Computed values

formula	space group	case	functional	remark	result
GaPOS3	P1	-	DFT-LDA	-	ε_∞ (isotropic average) 4.863; static refractive index n(0) averaged over directions 2.205
wurtsalt ZnZrN2	-	-	RPA@r²SCAN	-	E_f -1.04 eV per atom
Zr2PdCu3In2	P-4m2	-	DFT (PBEsol)	-	density of states within about 0.2 eV of the Fermi energy 0.250 states/eV per atom; modulus of rigidity (Hill average) 49.49 GPa; E_VRH 132.8 GPa; C11 227.3 GPa; C12 64.71 GPa; C13 125.0 GPa
MnRu intermetallic	P4/mmm, #123	-	DFT (PBEsol)	-	density of states within about 0.4 eV of the Fermi energy 1.144 states/eV per atom; highest Γ-point phonon frequency of the simulation cell 255.6 cm⁻¹; maximum local spin moment 1.634 Bohr magnetons
chalcopyrite CuBS2	-	-	r2SCAN meta-GGA	-	softest optical mode frequency at q = 0 (negative if unstable) 103.8 cm⁻¹; ε_∞ (isotropic average) 7.784; static refractive index n(0) averaged over directions 2.790
SrAg4Hg intermetallic	P-6m2, #187	-	r2SCAN meta-GGA	-	mean atomic volume 22.3 Å³/atom
Mn2CoGe	F-43m	-1% biaxial strain in the (001) plane	DFT (PBEsol)	-	density of states within about 0.2 eV of the Fermi energy 0.814 states/eV per atom; mean carrier speed at the Fermi energy 1.250 10⁵ m/s; electron spin polarization in an energy window around E_F 96.92 %; maximum local spin moment 2.614 Bohr magnetons; energy relative to the unstrained structure 1.254 meV atom⁻¹; average in-plane stress (tensile positive) -1.892 GPa
CdSiN2	I-42d, #122	-2.25% biaxial strain in the (001) plane	PBE0	-	calculated minimum direct energy gap 4.451 eV
Rb2LiAgThO4	Cm, #8	-	DFT (PBEsol)	-	θ_D^el 240.2 K
Au8SeF6	R-3, #148	-	r²SCAN+D3(BJ)-ATM	-	mean atomic volume 15.8 Å³/atom
Ba2AuO2Br	R-3m, #166	-	RS-DDH	-	calculated bandgap energy 4.41 eV
TiMnIr8 intermetallic	P4/m, #83	-	PET-OMat-S (machine-learned potential)	-	mean atomic volume 14.4 Å³/atom
AgInTeSe	P1	-	PET-OMAD-S (machine-learned potential)	-	polycrystalline shear wave velocity 1.793 km/s; θ_D^el 207.6 K
La6Sn2ON	Fm-3m	-	BEEF-vdW	-	mean atomic volume 26.6 Å³/atom
V4CN	C2/m, #12	-	r2SCAN meta-GGA	-	λ 0.344; 300 K electron mean free path 5.819 nm
strontium magnesium silicide (SrMgSi4)	P6/mmm, #191	-	PET-MAD-S 1.6 (machine-learned potential)	-	C44 38.23 GPa; ν_H 0.242; polycrystalline P-wave velocity 5.267 km/s; polycrystalline shear wave velocity 3.072 km/s; θ_D^el 376.6 K
Hf2VMo2 intermetallic	R-3m, #166	-	HSE06 hybrid DFT	-	mean atomic volume 17.4 Å³/atom
AuBiOTe	Cmme, #67	-	HSE06 hybrid DFT	-	calculated bandgap energy 0.48 eV
Zn6SeS5	P31m, #157	-	DFT-LDA	doubtful: it includes the strain energy of another functional's geometry	E_f -0.85 eV per atom
WRu3N4	Pmm2	-	optB88-vdW	-	density of states within about 0.2 eV of the Fermi energy 0.634 states/eV per atom
Ta2PtAl3 intermetallic	P3m1, #156	-	HSE06 hybrid DFT	-	softest optical mode frequency at q = 0 (negative if unstable) -64.99 cm⁻¹
FrTlIBr	P2/m, #10	-	DFT (PBEsol)	-	calculated bandgap energy 2.69 eV
ZrPtNi4 intermetallic	F-43m, #216	at 5 GPa	HSE06 hybrid DFT	-	mean atomic volume 12.4 Å³/atom
Rb2NaInICl3	Pm, #6	-	HSE06 hybrid DFT	-	crystallographic density D_x 3.065 g/cm³; average distance from each atom to its closest neighbor 3.046 Å; unit-cell edge length a 8.354 Å; unit-cell edge length b 4.481 Å; cell parameter along the c axis 8.497 Å; β (conventional cell) 112.6 °